First-principles data

Sc4SeS4 (space group I4/m, tetragonal), wavelength: 633, thickness: 10
functional: r2SCAN, from the optical spectrum
intraband plasma frequency: 3.60 eV

ScTi2N3 (space group Immm, orthorhombic), wavelength: 633, thickness: 10
functional: r2SCAN, from the optical spectrum
intraband plasma frequency: 6.08 eV

Cs2In7Sb (space group P4mm), wavelength: 633, thickness: 10
functional: r2SCAN+rVV10, from the optical spectrum
intraband plasma frequency: 2.52 eV